We ran PBEsol on r2SCAN geometries on the model's 6 Ti atoms bonded to three N, one O and one Zr in the electrode in a stack of o-phase Hf₀.₅Zr₀.₅O₂ MIM stack with TiN(111) as both electrodes (remark: atoms' shifts narrowly missed their lab check; one small model of the interface; the stack's own moments are left out) and found that its mean initial-state Ti 2p BE shift vs. the mean BE inside the electrode is -0.57 eV, its minimum initial-state Ti 2p binding energy minus the mean value inside the electrode is -0.69 eV and its maximum initial-state ΔEB(Ti 2p) relative to the mean EB inside the electrode is -0.31 eV.
When the model's 39 Ti atoms bonded to six N in the electrode in a stack of amorphous Ta2O5 between TiN(001) electrodes with 5.2 more O per nm² is calculated with PBEsol on r2SCAN geometries (remark: atoms' shifts narrowly missed their lab check; one small model of the interface), the mean initial-state Ti 2p BE shift vs. the mean BE inside the electrode is 0.08 eV, the minimum initial-state Ti 2p binding energy minus the mean value inside the electrode is -0.02 eV and the maximum initial-state ΔEB(Ti 2p) relative to the mean EB inside the electrode is 0.20 eV.
We ran PBEsol on r2SCAN geometries on the model's 2 Ti atoms bonded to three N and one Hf in the electrode in a stack of m-phase HfO₂(001) film between TiN(111) contacts (remark: atoms' shifts narrowly missed their lab check; one small model of the interface) and found that its mean initial-state Ti 2p BE shift vs. the mean BE inside the electrode is -1.06 eV, its minimum initial-state Ti 2p binding energy minus the mean value inside the electrode is -1.12 eV and its maximum initial-state ΔEB(Ti 2p) relative to the mean EB inside the electrode is -0.99 eV.
We ran PBEsol on r2SCAN geometries on the model's 39 Ti atoms bonded to four Al and two C in the electrode in a stack of amorphous HfO₂ capacitor with Ti₃AlC(001) electrodes (remark: atoms' shifts narrowly missed their lab check; one small model of the interface; the stack's own moments are left out) and found that its mean initial-state Ti 2p BE shift vs. the mean BE inside the electrode is 0.04 eV, its minimum initial-state Ti 2p binding energy minus the mean value inside the electrode is -0.11 eV and its maximum initial-state ΔEB(Ti 2p) relative to the mean EB inside the electrode is 0.19 eV.